First-principles data

alpha-cristobalite SiO2 (101) surface carrying 4.9 × 10¹⁴ single silanols/cm², gain peak (mostly the O-H stretch of OH bonded to Hf and Si) in the infrared difference spectrum (after less before, reacting groups only, field normal to the surface, 20 cm-1 line width) of the step O-HfBr3* + H2O → O-HfBr2(OH)* + HBr (earlier: HfBr4 binds at O-H and loses Br as HBr), 1.6 nm² surface cell / r2SCAN+rVV10 (remark: such values missed their lab check in r2SCAN+rVV10; the product may have lower forms) / harmonic wavenumber 3732 cm-1